CoNi4Cu3 (space group P3m1), (11-20) surface, 3.7 Å film; SOGGA (remark: doubtful: it includes the strain energy of another functional's geometry); surface energy σ: 2.55 J/m²
CaMg5Y4 (101) surface (space group P4/mmm), 11.1 Å thin film; HSE (remark: doubtful: it includes the strain energy of another functional's geometry); surface energy σ: 0.99 J/m²
LaFeSi2 (001) surface (space group Cmcm), 4.0 Å thin film; PBEsol+SOC; surface energy σ: 1.63 J/m²
Ti5VGa6 (001) surface (space group Immm), 17.5 Å thin film; r²SCAN+D3(BJ)-ATM; surface energy σ: 1.74 J/m²
Co3Pd3Ni (11-20) surface (space group R3m), 6.5 Å thin film; PET-OMat-S (machine-learned potential); surface energy σ: 1.74 J/m²
Sr2O5I (100) surface (space group C2), 13.6 Å thin film; vdW-DF-cx (remark: doubtful: it includes the strain energy of another functional's geometry); surface energy σ: 1.06 J/m²
Mo4Cr3 (space group I4/mmm), (100) surface, 6.0 Å film; PET-OMat-S (machine-learned potential); surface energy σ: 2.96 J/m²
Au2ZnAl2 (010) surface (space group Pmmn), 4.3 Å thin film; GGA-PBEsol; surface energy σ: 1.04 J/m²
Sc2HfIn3 (space group P4/mmm), (110) surface, 8.9 Å film; r²SCAN+rVV10; surface energy σ: 1.31 J/m²
KTlCl4 (space group I41/a), (001) surface, 3.8 Å film; PBEsol+D3(BJ) (remark: doubtful: it includes the strain energy of another functional's geometry); surface energy σ: 0.25 J/m²
YGeS (100) surface (space group I4/mmm), 5.6 Å thin film; DFT-LDA (remark: doubtful: it includes the strain energy of another functional's geometry); surface energy σ: 1.30 J/m²
Mg3ZrCu4 (10-10) surface (space group R-3m), 5.1 Å thin film; GGA-PBEsol (remark: doubtful: the cells may differ in a second way, such as a distortion that only some of them made, so their differences needn't come from the stated change); surface energy σ: 1.31 J/m²
BaMgZn2Ga2 (11-20) surface (space group P-3m1), 4.4 Å thin film; HSE12s (remark: doubtful: it includes the strain energy of another functional's geometry); surface energy σ: 0.69 J/m²
CaPt3P (100) surface (space group I4mm), 8.0 Å thin film; rev-vdW-DF2 (remark: doubtful: it includes the strain energy of another functional's geometry); surface energy σ: 1.35 J/m²
RuCo4Ni3 (110) surface (space group Pmm2), 6.1 Å thin film; r²SCAN (remark: doubtful); surface energy σ: 2.17 J/m²
V5Ru2 (100) surface (space group C2/m), 13.9 Å thin film; HISS (remark: doubtful: it includes the strain energy of another functional's geometry); surface energy σ: 3.60 J/m²